Simulation summary

Formula	Symmetry	Method	Result
KFe2S2 (potassium iron sulfide)	I4/mmm	r2SCAN shifted to the HSE06 gap	static index of refraction (electronic only) 2.80; ε_inf 7.85; RI at 589 nm 2.15; optical anisotropy Δn in the long-wavelength limit 0.922; birefringence at a wavelength of 589 nm 1.613; direct absorption edge (α = 1 μm⁻¹) 1.51 eV
ScGaTe3	Pnma	r2SCAN+rVV10 shifted to the HSE06 gap	static index of refraction (electronic only) 3.02; ε_inf 9.13; RI at 589 nm 3.56; optical anisotropy Δn in the long-wavelength limit 0.114; birefringence at a wavelength of 589 nm 0.075; direct absorption edge (α = 1 μm⁻¹) 1.63 eV
BaPb2Se3	Immm	r2SCAN+rVV10 shifted to the HSE06 gap	static index of refraction (electronic only) 3.17; ε_inf 10.0; RI at 589 nm 4.20; optical anisotropy Δn in the long-wavelength limit 0.232; birefringence at a wavelength of 589 nm 1.326; direct absorption edge (α = 1 μm⁻¹) 2.08 eV
CsK2Mo3F12 (cesium potassium molybdenum fluoride)	R-3m	r2SCAN+U shifted to the HSE06 gap	static index of refraction (electronic only) 1.51; ε_inf 2.29; RI at 589 nm 1.53; optical anisotropy Δn in the long-wavelength limit 0.036; birefringence at a wavelength of 589 nm 0.037; Abbe coefficient 49
CsGaAl2Cl8 (cesium gallium aluminum chloride)	R-3	r2SCAN+rVV10 shifted to the HSE06 gap	static index of refraction (electronic only) 1.71; ε_inf 2.94; RI at 589 nm 1.74; optical anisotropy Δn in the long-wavelength limit 0.003; birefringence at a wavelength of 589 nm 0.003; Abbe coefficient 35
NaGaTeS	I2_12_12_1	r2SCAN+rVV10 shifted to the HSE06 gap	static index of refraction (electronic only) 2.36; ε_inf 5.58; RI at 589 nm 2.52; optical anisotropy Δn in the long-wavelength limit 0.058; birefringence at a wavelength of 589 nm 0.050; Abbe coefficient 11
Sr(HF2)2	Fddd	r2SCAN shifted to the HSE06 gap	static index of refraction (electronic only) 1.38; ε_inf 1.91; RI at 589 nm 1.39; optical anisotropy Δn in the long-wavelength limit 0.048; birefringence at a wavelength of 589 nm 0.049; Abbe coefficient 120
K2Cu2USe4 (potassium copper uranium selenide)	C2/m	r2SCAN+rVV10 shifted to the HSE06 gap	static index of refraction (electronic only) 2.51; ε_inf 6.29; RI at 589 nm 2.97; optical anisotropy Δn in the long-wavelength limit 0.317; birefringence at a wavelength of 589 nm 0.805; direct absorption edge (α = 1 μm⁻¹) 1.98 eV
LiCu2BP2O8(OH)2	C2/c	r2SCAN shifted to the HSE06 gap	static index of refraction (electronic only) 1.67; ε_inf 2.78; RI at 589 nm 1.69; optical anisotropy Δn in the long-wavelength limit 0.070; birefringence at a wavelength of 589 nm 0.076; Abbe coefficient 41
Na6SrCl8	Fm-3m	r2SCAN+rVV10 shifted to the HSE06 gap	static index of refraction (electronic only) 1.60; ε_inf 2.57; RI at 589 nm 1.62; Abbe coefficient 48; direct absorption edge (α = 1 μm⁻¹) 6.60 eV; calculated offset of the absorption onset above the band gap 0.01 eV
Rb2Zn2SnTe4	C2/m	r2SCAN+rVV10 shifted to the HSE06 gap	static index of refraction (electronic only) 2.82; ε_inf 7.94; RI at 589 nm 3.23; optical anisotropy Δn in the long-wavelength limit 0.238; birefringence at a wavelength of 589 nm 0.321; direct absorption edge (α = 1 μm⁻¹) 1.50 eV
K2MnSn3O8 (potassium manganese tin oxide)	R3m	r2SCAN+U shifted to the HSE06 gap	static index of refraction (electronic only) 1.74; ε_inf 3.04; RI at 589 nm 1.78; optical anisotropy Δn in the long-wavelength limit 0.095; birefringence at a wavelength of 589 nm 0.110; direct absorption edge (α = 1 μm⁻¹) 4.21 eV